- cubic SrTiO3 (Pm-3m) doped with La on 6.25% of the Sr sites (1.0×10²¹ cm⁻³), neutral dopants arranged periodically, fixed undoped r2SCAN cell, without spin-orbit interaction: r2SCAN (remark: not checked against measurements; forms that distort the whole host were lower) mean energy of the La f level in the conduction band (above the valence band edge) 4.93 eV, bottom of the La f level in the conduction band (above the valence band edge) 4.71 eV, top of the La f level in the conduction band (above the valence band edge) 5.04 eV, filling of the La f level in the conduction band 0.0 %, share on La of the La f level in the conduction band 77 %